DFT results

* hydroxylated wurtzite ZnO(0001) with a bridging OH density of 5.6 × 10¹⁴ cm⁻², C atom (in C2H7OSn; bonded to 3 H and Sn; one of 2 alike) of the adsorbed product of the step O-SnMe3* + H2O → O-SnMe2(OH)* + CH4 (earlier: SnMe4 binds at O-H and loses Me as CH4), at a coverage of 0.92/nm²: r2SCAN ΔSCF on r2SCAN+rVV10 geometries (remark: not checked against measurements; the slab has an unscreened polarization field; the product may have lower forms) core-level C 1s binding-energy shift (relative to C bonded to 3 H and Sn in gaseous SnMe4) -1.62 eV, initial-state part of the C 1s shift (relative to C bonded to 3 H and Sn in gaseous SnMe4) -0.48 eV, final-state (screening) part of the C 1s shift (relative to C bonded to 3 H and Sn in gaseous SnMe4) -1.14 eV
* NiAl(110) (clean surface), C atom (bonded to H and 2 C, and to Ni of the surface) of adsorbed MgCp2 (with a ligand detached from its metal), at a coverage of 1.08/nm²: RPBE ΔSCF on r2SCAN+rVV10 geometries (remark: not checked against measurements; partly dissociated, with a bond stretched by over 18%) core-level C 1s binding-energy shift (relative to C bonded to H, 2 C and Mg in gaseous MgCp2, after adding the adsorbate-free surface's work function) -1.24 eV
* monoclinic HfO2(-111) hydroxylated to 2.3 bridged and 2.3 terminal OH groups/nm², C atom (bonded to 3 H and N; one of 3 alike) of intact adsorbed Hf(NEtMe)4, at a coverage of 0.76/nm²: HSE06 ΔSCF on r2SCAN+rVV10 geometries (remark: not checked against measurements) core-level C 1s binding-energy shift (relative to C bonded to 3 H and N in gaseous Hf(NEtMe)4, a mean over 4 such atoms) -0.57 eV
* hydroxylated m-ZrO2(-111) at a bridging OH coverage of 4.5 nm⁻², C atom (bonded to H and 2 C; one of 5 alike) of intact adsorbed PhSH, at a coverage of 0.75/nm²: HSE06 ΔSCF on r2SCAN+rVV10 geometries (remark: not checked against measurements; at best metastable, as a reacted form is lower) core-level C 1s binding-energy shift (relative to C bonded to H and 2 C in gaseous PhSH, a mean over 5 such atoms) -0.58 eV
* dried non-crystalline SiO2 with strained, surface-exposed Si and free OH at an areal density of 1.4 nm⁻², C atom (bonded to 3 H and C; one of 4 alike) of intact adsorbed Zr(NEtMe)4, at a coverage of 0.69/nm²: HSE06 ΔSCF on r2SCAN+rVV10 geometries (remark: not checked against measurements; one small patch, and a learned potential made the glass; the surface is metastable, as it has a lower form; at best metastable, as a reacted form is lower) core-level C 1s binding-energy shift (relative to C bonded to 3 H and C in gaseous Zr(NEtMe)4) 0.09 eV
* amorphous Al2O3 surface with OH at an areal density of 7.2 nm⁻², C atom (bonded to H, O and 2 C; one of 4 alike) of intact adsorbed Hf(OiPr)4, at a coverage of 0.45/nm²: r2SCAN ΔSCF on r2SCAN+rVV10 geometries (remark: not checked against measurements; one small patch, and a learned potential made the glass; the surface is metastable, as it has a lower form) core-level C 1s binding-energy shift (relative to C bonded to H, O and 2 C in gaseous Hf(OiPr)4) -0.81 eV, initial-state part of the C 1s shift (relative to C bonded to H, O and 2 C in gaseous Hf(OiPr)4) 0.01 eV, final-state (screening) part of the C 1s shift (relative to C bonded to H, O and 2 C in gaseous Hf(OiPr)4) -0.82 eV
* bare β-Ga2O3(010), C atom (in C4H10Al; bonded to 2 H, C and Al) of reacted AlEt3 (split into C4H10Al (on Ga and O) and C2H5 (on Ga)), coverage 0.73 per nm²: r2SCAN ΔSCF on r2SCAN+rVV10 geometries (remark: not checked against measurements; the surface is metastable, as it has a lower form; other products may be lower) core-level C 1s binding-energy shift (relative to C bonded to 2 H, C and Al in gaseous AlEt3) 0.07 eV, initial-state part of the C 1s shift (relative to C bonded to 2 H, C and Al in gaseous AlEt3) 0.99 eV, final-state (screening) part of the C 1s shift (relative to C bonded to 2 H, C and Al in gaseous AlEt3) -0.92 eV
* (0001) surface of β-Si3N4 with NH2 and NH coverages of 6.0 and 6.0 nm⁻², C atom (in a molecule with no bond to the surface; bonded to H, 2 C and Ru; one of 8 alike) of intact adsorbed Ru(EtCp)2, at a coverage of 0.67/nm²: HSE06 ΔSCF on r2SCAN+rVV10 geometries (remark: not checked against measurements) core-level C 1s binding-energy shift (relative to C bonded to H, 2 C and Ru in gaseous Ru(EtCp)2, a mean over 8 such atoms) -0.81 eV